Calculated properties

r²SCAN+U+rVV10 run on trigonal KVAsI6 (space group P312) finished: effective mass of electrons = 1.30 m₀
r²SCAN run on ScTc2O8Cl (space group P-3m1) finished: effective mass of electrons = 1.20 m₀
r²SCAN+rVV10 run on orthorhombic KLiAg2Cl4 (space group I222) finished: effective mass of electrons = 0.47 m₀
r²SCAN run on orthorhombic PbIn2S4 (space group Pnma) finished: effective mass of electrons = 0.82 m₀
r²SCAN+rVV10 run on La2NTe (space group Cccm) finished: effective mass of electrons = 0.75 m₀
r²SCAN run on SrCaH2Cl2 (space group P4mm) finished: effective mass of electrons = 0.60 m₀
r²SCAN run on ε-Zn(OH)2 finished: effective mass of electrons = 0.44 m₀
r²SCAN+rVV10 run on Ra(OH)2·H2O (space group Pmc21) finished: effective mass of electrons = 0.42 m₀
r²SCAN+rVV10 run on monoclinic KSr2SbBr8 (space group P2/m) finished: effective mass of electrons = 0.95 m₀
r²SCAN run on rhombohedral TlPr(SeO4)2 (space group R-3) finished: effective mass of electrons = 1.30 m₀
r²SCAN run on monoclinic Cu2In2Se3S (space group C2) finished: effective mass of electrons = 0.06 m₀
r²SCAN+rVV10 run on orthorhombic Ca4BiS2 (space group Cmcm) finished: effective mass of electrons = 0.46 m₀